{"compound": "bare, distorted (100) surface of cubic TaN", "system": "surface Ta atom (bonded to 5 N, and to C of the adsorbate; 0.5 Å below the adsorbate-free surface's top heavy atom; one of 2 alike) beside reacted InMe3 (split into CH3In (on Ta) and 2 × CH3 (on Ta)), adsorbed at an areal density of 0.65/nm²", "method": "r2SCAN ΔSCF on r2SCAN+rVV10 geometries", "remark": "its lab check passed, but had no case like this; the thin slab distorts; the surface is metastable, as it has a lower form; the slab is probably too thin, so it may be 0.4 eV off; its calibration, in a metal, may not carry over; other products may be lower", "Ta 4f7/2 BE (vs. EF, one-point calibration to experiment) [eV]": 23.85}